{"compound": "Zr₄MoN₄", "space_group": "I4/m, tetragonal", "method": "GGA-PBEsol", "volume [Å^3/atom]": 12.5}
{"compound": "SrCuZnGe₂", "space_group": "I4̄m2, tetragonal", "method": "HSE", "bulk elastic modulus [GPa]": 68}
{"compound": "La₃FeGaS₇", "space_group": "P6₃, hexagonal", "system": "nonmagnetic calculation", "method": "HSE", "computed direct gap E_g,dir [eV]": 3.201}
{"compound": "Nb₃VPt₈", "space_group": "Immm, orthorhombic", "method": "r²SCAN", "ΔH_f [eV/atom]": -0.68}
{"compound": "Al₈N₄AsP₃", "space_group": "Cm, monoclinic", "system": "under uniaxial strain of +0.75% in the [010] direction", "method": "BLYP", "computed energy gap [eV]": 0.19}
{"compound": "TaNbSi2P2", "space_group": "Pm", "system": "on the lattice of TaNbAs2P2", "method": "GGA-PBEsol", "computed energy gap [eV]": 0.00}
{"compound": "Fe₇Pt₂Co₅", "space_group": "P4/mmm, tetragonal", "method": "MS-B86bl", "computed energy gap [eV]": 0.00}
{"compound": "Pt2Ni3Al5", "space_group": "P2/m", "system": "+2.4% uniaxial strain along [001]", "method": "GGA-PBEsol", "electronic density of states near the Fermi level (within about 0.2 eV) [states/eV per atom]": 0.360, "strain energy E_s [meV/atom]": 2.503, "uniaxial stress σ (positive in tension) [GPa]": 2.245}